[HISS] ordered Hf0.5Zr0.5O2 (Pc), S on the O site, 2Hf+1Zr-coordinated O site (mean 2.11 Å), net spin polarization 1 μB in the +1 charge state and 0 μB in the 0 charge state (remark: one charge is never the lowest (negative U); the host also self-traps holes; such values missed their lab check): vertical emission energy if radiative (hole capture at charge 0) = 1.03 eV, vertical photoionization energy (hole release from charge +1) = 3.11 eV